{"formula": "Ca2Zn2SiGe", "sg": "P-6m2, no. 187", "case": "(11-20) facet, 8.4 Å slab", "xc": "DFT-LDA", "ionization potential [eV]": 3.83}
{"formula": "TmSeO3Cl", "sg": "Pnma", "case": "(010) surface, 6.9 Å film", "xc": "TM", "ionization potential [eV]": 7.08}
{"formula": "Na2CN2 (sodium carbodiimide)", "sg": "C2/m, no. 12", "case": "(100) facet, 9.5 Å slab", "xc": "DFT-LDA", "ionization potential [eV]": 4.38}
{"formula": "RbBeI3", "sg": "C2/m, no. 12", "case": "(001) facet, 12.0 Å slab", "xc": "HSE06 hybrid DFT", "ionization potential [eV]": 6.44}
{"formula": "BaZrN2", "case": "(100) film, about 10 Å thick", "xc": "HSE06 hybrid DFT", "ionization potential [eV]": 3.16}
{"formula": "YHBrI", "sg": "P-3m1, no. 164", "case": "nanosheet, 2-layer", "xc": "r²SCAN+D3(BJ)", "ionization potential [eV]": 6.50}
{"formula": "Rb2Au2SeTe", "sg": "Amm2", "case": "(010) surface, 7.0 Å film", "xc": "r2SCAN meta-GGA", "remark": "doubtful: the cells may differ in a second way, such as a distortion that only some of them made, so their differences needn't come from the stated change", "ionization potential [eV]": 4.62}
{"formula": "RbNaHg2Br6", "sg": "R-3, no. 148", "case": "(11-20) facet, 7.1 Å slab", "xc": "GGA-PBEsol", "remark": "doubtful: the cells may differ in a second way, such as a distortion that only some of them made, so their differences needn't come from the stated change", "ionization potential [eV]": 6.65}
{"formula": "Na2TiNi2S4", "sg": "C2/m, no. 12", "case": "(010) facet, 3.5 Å slab", "xc": "GGA-PBEsol", "ionization potential [eV]": 4.62}
{"formula": "Na5InS4", "sg": "P2_1/m, no. 11", "case": "(100) facet, 13.4 Å slab", "xc": "DFT-LDA", "ionization potential [eV]": 4.21}
{"formula": "BeTlBr3", "sg": "C2/m, no. 12", "case": "(001) facet, 16.3 Å slab", "xc": "GGA-PBEsol", "ionization potential [eV]": 6.53}
{"formula": "InGa2BAs4", "sg": "Cm, no. 8", "case": "(010) facet, 9.8 Å slab", "xc": "mBEEF", "ionization potential [eV]": 5.27}
{"formula": "CrSeBr (chromium selenide bromide)", "sg": "P3m1, no. 156", "case": "nanosheet, number of layers: 1", "xc": "rMS-RPBEl", "remark": "doubtful", "ionization potential [eV]": 5.71}
{"formula": "Cs3Cl2Br", "sg": "P-3m1", "case": "(11-20) surface, 12.4 Å film", "xc": "rMGGAC", "ionization potential [eV]": 5.62}
{"formula": "Zr2Se3Te", "case": "sheet", "xc": "HSE06 hybrid DFT", "ionization potential [eV]": 5.74}
{"formula": "AgH3NBr", "sg": "P21/m", "case": "(010) surface, 14.8 Å film", "xc": "rev-vdW-DF2", "ionization potential [eV]": 5.38}
{"formula": "AgGaTe2 (silver gallium ditelluride)", "sg": "R3m, no. 160", "case": "(11-20) facet, 11.1 Å slab", "xc": "rMS-RPBEl", "ionization potential [eV]": 4.72}
{"formula": "ZrTeS4", "sg": "C2/m, no. 12", "case": "nanosheet, 5-layer", "xc": "MS-B86bl", "ionization potential [eV]": 5.78}
{"formula": "HfPt3S8", "sg": "C2/m, no. 12", "case": "nanosheet, 2-layer", "xc": "DFT-LDA", "ionization potential [eV]": 6.30}
{"formula": "Tl2Se5", "sg": "C2/m", "case": "(010) surface, 12.3 Å film", "xc": "GGA-PBEsol", "ionization potential [eV]": 4.67}
{"formula": "Ga2AlB2As5", "sg": "R3m", "case": "(11-20) surface, 3.7 Å film", "xc": "HSE06 hybrid DFT", "ionization potential [eV]": 5.88}
{"formula": "K2NiF4-type dibarium stannate", "case": "(100) facet, 8.3 Å slab", "xc": "HSE12", "ionization potential [eV]": 5.30}
{"formula": "GeSi8C", "sg": "R3m, no. 160", "case": "(11-20) facet, 3.7 Å slab", "xc": "HSE06 hybrid DFT", "ionization potential [eV]": 5.50}
{"formula": "Sn4GeTe5", "sg": "R-3m, no. 166", "case": "(11-20) facet, 4.4 Å slab", "xc": "DFT-LDA", "ionization potential [eV]": 4.61}
{"formula": "Rb3RhH6", "sg": "Fm-3m, no. 225", "case": "(110) facet, 12.2 Å slab", "xc": "GGA-PBEsol", "ionization potential [eV]": 3.59}
{"formula": "SnZnSeTe", "case": "neutral Sn-on-Zn antisite in a sheet, 36-atom cell", "xc": "GGA-PBEsol", "remark": "doubtful", "ionization potential [eV]": 5.45}
{"formula": "W4SnS10", "sg": "Cm, no. 8", "case": "nanosheet, 2-layer", "xc": "HISS", "remark": "doubtful", "ionization potential [eV]": 5.89}
{"formula": "ilmenite-type magnesium metagermanate", "case": "(10-11) facet, 4.1 Å slab", "xc": "r2SCAN meta-GGA", "ionization potential [eV]": 5.60}
{"formula": "LaTlSSe", "sg": "R3m", "case": "(11-20) surface, 8.6 Å film", "xc": "r2SCAN meta-GGA", "ionization potential [eV]": 4.60}
{"formula": "ScTaN2", "sg": "P63/mmc", "case": "(11-20) surface, 6.1 Å film", "xc": "r2SCAN meta-GGA", "ionization potential [eV]": 3.51}
{"formula": "beta-strontium carbodiimide", "sg": "R-3m, no. 166", "case": "(10-10) facet, 6.8 Å slab", "xc": "r2SCAN meta-GGA", "ionization potential [eV]": 5.12}
{"formula": "Rb2AgPS4", "sg": "P-1, no. 2", "case": "(100) facet, 11.5 Å slab", "xc": "HSE06 hybrid DFT", "ionization potential [eV]": 4.75}